reaction AlI3* → AlI2* + I* on Al-terminated γ-TiAl(110) precovered with 8.8 Cl per nm², A = 1.37 nm² by harmonic transition-state theory on RPBE//rev-vdW-DF2 (remark: the surface itself rearranges; the layer rearranges into a higher form than its reference, and a lower one may exist; the layer has a lower arrangement that the search missed; the search may have missed a lower arrangement of the layer; may include a further rebuilding of the surface; the layer is metastable; may be too fast, as any rise to the separated fragments isn't counted) -> log10 of the forward rate constant in s⁻¹ (200 °C) 7.9, log10 of the forward rate constant in s⁻¹ (300 °C) 8.7, log10 of the forward rate constant in s⁻¹ (400 °C) 9.3
Ta(NH<sub>2</sub>)Br<sub>5</sub>(ads) → TaBr<sub>5</sub>(ads) + NH<sub>2</sub>(ads) on ε-TaN(10-11) (N termination) by harmonic transition-state theory on optB88-vdW//rev-vdW-DF2 (remark: the same calculation in rev-vdW-DF2 missed its lab check on barriers; the path may rise further; only an estimate, as no saddle converged; a reactant or product has no intact minimum; further bonds break past the saddle) -> log10 of the forward rate constant in s⁻¹ (200 °C) 7.7, log10 of the forward rate constant in s⁻¹ (300 °C) 8.5, log10 of the forward rate constant in s⁻¹ (400 °C) 9.0
HCOO(a) → CO<sub>2</sub>(a) + H(a) on the Ir(100) facet by harmonic transition-state theory on optB88-vdW//rev-vdW-DF2 (remark: the same calculation in rev-vdW-DF2 missed its lab check on barriers) -> log10 of the forward rate constant in s⁻¹ (200 °C) 3.6, log10 of the forward rate constant in s⁻¹ (300 °C) 5.1, log10 of the forward rate constant in s⁻¹ (400 °C) 6.2, log10 of the backward rate constant in s⁻¹ (300 °C, per site at unit coverages) 5.9
Rh(Me-amd)(CO)<sub>2</sub>* → Rh(CH<sub>3</sub>NC(CH<sub>3</sub>)NCH<sub>2</sub>)(CO)<sub>2</sub>* + H* on Rh(111) with 5.1 C<sub>2</sub>H<sub>5</sub> nm⁻² preadsorbed, 1.57 nm² cell, Me-amd: N,N'-dimethylacetamidinate by harmonic transition-state theory on rev-vdW-DF2 (remark: this method missed its lab check on clean surfaces' barriers; a ligand is bound by another atom than usual; may be too fast, as any rise to the separated fragments isn't counted) -> log10 of the forward rate constant in s⁻¹ (200 °C) 2.8, log10 of the forward rate constant in s⁻¹ (300 °C) 4.5, log10 of the forward rate constant in s⁻¹ (400 °C) 5.8
SiH<sub>2</sub>I<sub>2</sub>* ⟶ SiHI<sub>2</sub>* + H* on a 3.4 nm⁻² EtCp-precovered, Si-terminated CoSi<sub>2</sub>(111) surface, A = 1.49 nm² by harmonic transition-state theory on rev-vdW-DF2 (remark: this method missed its lab check on clean surfaces' barriers; the layer has a lower arrangement that the search missed; the barrier may be too low, as DFT didn't follow the whole path) -> log10 of the forward rate constant in s⁻¹ (200 °C) -4.2, log10 of the forward rate constant in s⁻¹ (300 °C) -1.2, log10 of the forward rate constant in s⁻¹ (400 °C) 0.9, log10 of the reaction probability per collision from the gas (300 °C, if the layer doesn't block it) -14.4
AlH(CH<sub>3</sub>)<sub>2</sub>* → Al(CH<sub>3</sub>)<sub>2</sub>* + H* on Al<sub>3</sub>Ta(110), Al-terminated, 3.6 N(CH<sub>3</sub>)<sub>2</sub> nm⁻² precoverage, A = 1.4 nm² by harmonic transition-state theory on optB88-vdW//rev-vdW-DF2 (remark: the same calculation in rev-vdW-DF2 missed its lab check on clean surfaces' barriers) -> log10 of the forward rate constant in s⁻¹ (200 °C) 8.5, log10 of the forward rate constant in s⁻¹ (300 °C) 9.4, log10 of the forward rate constant in s⁻¹ (400 °C) 10.0, log10 of the reaction probability per collision from the gas (300 °C, if the layer doesn't block it) -1.9
the reaction CH3CHCH* → CH2CHCH* + H* on Al-terminated NiAl(100) by harmonic transition-state theory on rev-vdW-DF2 (remark: this method missed its lab check on barriers) -> log10 of the forward rate constant in s⁻¹ (200 °C) 4.0, log10 of the forward rate constant in s⁻¹ (300 °C) 5.6, log10 of the forward rate constant in s⁻¹ (400 °C) 6.7, log10 of the backward rate constant in s⁻¹ (300 °C, per site at unit coverages) 1.0
H transfer from H<sub>2</sub>O<sub>2</sub>* to dmap*, giving Hdmap* and OOH*, on Cu(111), Hdmap: 1-dimethylamino-2-propanol, dmap: 1-dimethylamino-2-propoxide by harmonic transition-state theory on optB88-vdW//rev-vdW-DF2 (remark: the same calculation in rev-vdW-DF2 missed its lab check on barriers) -> log10 of the forward rate constant in s⁻¹ (200 °C, per site at unit coverages) 11.1, log10 of the forward rate constant in s⁻¹ (300 °C, per site at unit coverages) 11.4, log10 of the forward rate constant in s⁻¹ (400 °C, per site at unit coverages) 11.7, log10 of the backward rate constant in s⁻¹ (300 °C, per site at unit coverages) 13.1